compound, space group, method, result
hexagonal ZnScY, P6₃/mmc, r²SCAN, Y 4d partial density of states at the Fermi level per eV per Y atom 0.26; Sc 3d partial density of states at the Fermi level per eV per Sc atom 0.28; Zn 3d partial density of states at the Fermi level per eV per Zn atom 0.006
RbTlBr4, Pnna, r²SCAN+rVV10, Rb 4p orbital occupancy per atom 6.0; occupied Rb 4p band center relative to the valence band maximum -8.84 eV; Tl 6s orbital occupancy per atom 1.1; occupied Tl 6s band center relative to the valence band maximum -5.58 eV; Tl 6p orbital occupancy per atom 1.4; Br 4p orbital occupancy per atom 5.4